First-principles data

cubic Ge [No. 227], (111)[112̄] shear at a constant hydrostatic pressure of 8 GPa, other stress components relaxed, stress and strain relative to the hydrostatic state
functional: r2SCAN meta-GGA
bond length d of the most stretched Ge–Ge pair at a shear strain of 0%: 2.387 Å
bond length d of the most stretched Ge–Ge pair at a shear strain of 1.4%: 2.389 Å
bond length d of the most stretched Ge–Ge pair at a shear strain of 3.5%: 2.393 Å
bond length d of the most stretched Ge–Ge pair at a shear strain of 7%: 2.400 Å
bond length d of the most stretched Ge–Ge pair at a shear strain of 10.5%: 2.405 Å
bond length d of the most stretched Ge–Ge pair at a shear strain of 14%: 2.410 Å